Pt<sub>2</sub>Te<sub>3</sub> (space group C2/m); rVV10; N(E) within ~0.4 eV of E<sub>F</sub> 0.382 states/eV per atom
Ca2Rh4InSb3 (space group C222), Ge substituting for Sb (5-fold site), 1 in 9; HSE06; N(E) within ~0.4 eV of E<sub>F</sub> 0.429 states/eV per atom
Ag<sub>5</sub>Al<sub>3</sub> (space group R3m), cadmium on the silver site (CdAg) (site 4 of 5), 1 in every 20 substituted; r2SCAN (remark: doubtful); N(E) within ~0.4 eV of E<sub>F</sub> 0.257 states/eV per atom
Ta2CSe2 (space group C2/m); HSE06+D3(BJ); N(E) within ~0.4 eV of E<sub>F</sub> 0.177 states/eV per atom
MnCuPt<sub>8</sub>Pd<sub>6</sub> (space group Cmmm); vdW-DF2; N(E) within ~0.4 eV of E<sub>F</sub> 1.155 states/eV per atom; spin polarization around the Fermi energy 7.55 %; largest local spin magnetic moment μ<sub>spin</sub> 3.506 Bohr magnetons
Hf<sub>3</sub>Zr<sub>3</sub>FeBi<sub>2</sub> (space group P31m), scandium on the zirconium site (ScZr), 1 in every 9 substituted; r2SCAN+SOC; N(E) within ~0.4 eV of E<sub>F</sub> 0.730 states/eV per atom
Ta<sub>12</sub>SbAs<sub>17</sub>P<sub>6</sub> (space group Cm); PBEsol; N(E) within ~0.4 eV of E<sub>F</sub> 0.150 states/eV per atom
RuCd<sub>6</sub> (space group Fm-3m); SCAN+rVV10; N(E) within ~0.4 eV of E<sub>F</sub> 0.411 states/eV per atom